Simulation summary

| Formula | Space group | Functional | Result |
|---|---|---|---|
| PaCl4 (protactinium tetrachloride) | I41/amd | r2SCAN+rVV10 | absolute value of the spin moment μ_S at the Pa site (SOC included) 0.84 μB |
| La6ScAg5 | Cmmm | r2SCAN | bulk modulus 49 GPa |
| Au2ZnAl2 | Pmmn | r2SCAN | ε_1 at 633 nm -5.3; Im(ε) at 633 nm 18 |
| PdGe2 | Cmce | r2SCAN | formation enthalpy -0.1 eV atom⁻¹ |
| Y2RuIn | P4/mmm | r2SCAN | computed bandgap energy 0.0 eV |
| C6H8Br2HgN2 | P-1 | r2SCAN+rVV10 | effective mass of holes at 4° to the a-axis 0.89 mₑ; hole eff. mass (3° from [01−1]) 3.5 mₑ; hole eff. mass (12° from [111]) 16 mₑ |
| Ca3AgGe3 | Cmcm | r2SCAN | 4d-projected electron count per Ag site in the occupied bands 9.8; Ag 4d-band center vs. E_F (occupied states) -5.04 eV; 4s-projected electron count per Ge site in the occupied bands 1.6; Ge 4s-band center vs. E_F (occupied states) -8.19 eV; 4p-projected electron count per Ge site in the occupied bands 3.7; Ge 4p-band center vs. E_F (occupied states) -2.11 eV |
| Zr3Bi | I-4 | r2SCAN | mean Bader basin volume V_Bader of Zr 21.2 Å^3; mean Bader basin volume V_Bader of Bi 32.9 Å^3 |